r²SCAN+rVV10//rev-vdW-DF2 run on cyclo[C(C(CH2)(CH3))CHCHC(CH2)CHCH]* → cyclo[C(C(CH)(CH3))CHCHC(CH2)CHCH]* + H* on Ru(0001) (remark: the same calculation in rev-vdW-DF2 missed its lab check) finished: activation barrier from the adsorbed reactant = 0.52 eV